- sodium thioantimonite (P213): DFT-r2SCAN vibrational Helmholtz free energy at 50 K 28 meV/atom, vibrational Helmholtz free energy at 100 K 24 meV/atom, vibrational Helmholtz free energy at 200 K 2 meV/atom, vibrational Helmholtz free energy at 298 K -31 meV/atom, vibrational Helmholtz free energy at 600 K -173 meV/atom, vibrational Helmholtz free energy at 1000 K -422 meV/atom
- LiAlB2O5 (C2/c): DFT-r2SCAN vibrational Helmholtz free energy at 50 K 111 meV/atom, vibrational Helmholtz free energy at 100 K 110 meV/atom, vibrational Helmholtz free energy at 200 K 103 meV/atom, vibrational Helmholtz free energy at 298 K 92 meV/atom, vibrational Helmholtz free energy at 600 K 29 meV/atom, vibrational Helmholtz free energy at 1000 K -103 meV/atom